Computed values

According to DFT-r2SCAN, a neutral vacancy on the Se sublattice (site 4 of 8) in tantalum tungsten selenide Ta3WSe8 in Cm (36-atom cell) has a DOS near E_F (about ±0.4 eV) of 0.314 states/eV per atom.

According to DFT-PBEsol, a Ge-for-Si substitution in zirconium cobalt silicide ZrCoSi in Pnma (25% Ge) has a DOS near E_F (about ±0.4 eV) of 0.712 states/eV per atom.

At the r²SCAN+rVV10 level, the (010) surface of Sc3RhCo2Ge3 in Amm2 (5.5 Å film) shows a net magnetic moment μ of 0.4 μB/atom.

At the MS-B86bl level, Pb substituting for V in rutile VO2 in P42/mnm (1 in 8) (remark: doubtful: it includes the strain energy of another functional's geometry) shows a substitution energy of 5.5 eV.

At the DFT-r2SCAN level, a (001)-oriented surface of yttrium palladium antimonide YPd4Sb2 in P42/mnm (10.8 Å film) shows a work function of 4.5 eV.

According to DFT-HSE06, Zr2Ni3Ir intermetallic in R-3m (remark: doubtful: it includes the strain energy of another functional's geometry) has an E_f of -0.5 eV/atom.

At the MACE-MPA-0 (machine-learned potential) level, NiRhCo8Pt intermetallic in Cm shows a mean atomic volume of 12 Å^3/atom.

At the DFT-PBEsol level, the scandium nickel silicide Sc2Ni6Si in P-3m1 shows a B_0 of 171 GPa.

According to DFT-PBEsol, a neutral N interstitial in Ac2NOCl in P3m1 (30-atom cell, from the pure elements) has a ΔE_f of 1.6 eV.

According to DFT-HSE06, a Lu-for-Nb substitution in A15 Nb3Ir (1 in 24) (remark: doubtful: it includes the strain energy of another functional's geometry) has a substitution energy of 1.1 eV.

At the HSEsol level, the (10-10) surface of MgSc2SnO6 in P-3m1 (11.6 Å film) shows an IP of 6.1 eV.

According to r²SCAN+rVV10, a (110)-oriented surface of francium nickel chloride Fr2NiCl6 in Fm-3m (14.5 Å film) has a surface energy γ of 0.2 J/m2.

At the vdW-DF-C09 level, HgZnSSe in Pm shows a computed largest energy gap near the Fermi level of 0.240 eV and a computed energy gap between occupied and unoccupied states of 0.240 eV.

According to DFT-PBEsol, a (11-20)-oriented surface of PdAg intermetallic in P-6m2 (4.2 Å film) has a work function of 4.6 eV.

According to DFT-HSE06, a neutral vacancy on the Pd sublattice (next to 8 Pd, 2 W and 2 Zn) in WPd6Zn intermetallic in P4/mmm (32-atom cell) has a DOS near E_F (about ±0.4 eV) of 0.317 states/eV per atom.

According to DFT-PBEsol, a (10-10)-oriented surface of Zr3CoNi2Al3 intermetallic in P-62m (5.9 Å film) has a work function of 3.6 eV.